vdW-DF3-opt2 run on Co2YSi2 (#139) finished: D(E) averaged from about 0.4 eV below to about 0.4 eV above E_F = 0.611 states/eV per atom
HSE06 hybrid DFT run on ZnPdZrMg (#216), neutral antisite zirconium on the magnesium sublattice (ZrMg), 32 atoms per supercell (remark: doubtful: the average over energy may be far from the value at the Fermi level itself, and can even change the other way) finished: D(E) averaged from about 0.4 eV below to about 0.4 eV above E_F = 0.373 states/eV per atom
DFT (PBEsol) run on Al3CoMn2 (#123), cadmium substituting for aluminum (CdAl) (12-fold site), substitution level 1/12 finished: D(E) averaged from about 0.4 eV below to about 0.4 eV above E_F = 0.505 states/eV per atom, DOS spin polarization near E_F = -23.50 %, total spin moment per cell = 18.69 μ_B, highest spin magnetic moment among all atomic sites = 2.394 μ_B
DFT (PBEsol) run on NiRh2MgN (#123), neutral nickel vacancy defect (VNi), 30 atoms per supercell finished: D(E) averaged from about 0.4 eV below to about 0.4 eV above E_F = 0.685 states/eV per atom
DFT (PBEsol) run on USbTe (#129), neutral antimony vacancy defect (VSb), 24 atoms per supercell finished: D(E) averaged from about 0.4 eV below to about 0.4 eV above E_F = 2.257 states/eV per atom, DOS spin polarization near E_F = 86.78 %, highest spin magnetic moment among all atomic sites = 2.325 μ_B
TPSS run on InFe4Ta (#216), neutral indium vacancy defect (VIn), 24 atoms per supercell finished: D(E) averaged from about 0.4 eV below to about 0.4 eV above E_F = 0.808 states/eV per atom, DOS spin polarization near E_F = -2.00 %, total spin moment per cell = 26.73 μ_B, highest spin magnetic moment among all atomic sites = 2.023 μ_B
r2SCAN meta-GGA run on Cu5Pt6 (#1), cobalt substituting for copper (CoCu) (site 4 of 5), substitution level 1/15 finished: D(E) averaged from about 0.4 eV below to about 0.4 eV above E_F = 0.688 states/eV per atom, DOS spin polarization near E_F = -5.69 %, total spin moment per cell = 3.086 μ_B, highest spin magnetic moment among all atomic sites = 2.265 μ_B
r2SCAN meta-GGA run on MnCoGe (P31m), neutral Co vacancy, 27-atom cell (remark: doubtful: it relaxed to a cell whose proportions differ from the given one's by over 8%) finished: D(E) averaged from about 0.4 eV below to about 0.4 eV above E_F = 0.290 states/eV per atom, DOS spin polarization near E_F = 7.43 %, total spin moment per cell = 39.73 μ_B, highest spin magnetic moment among all atomic sites = 3.652 μ_B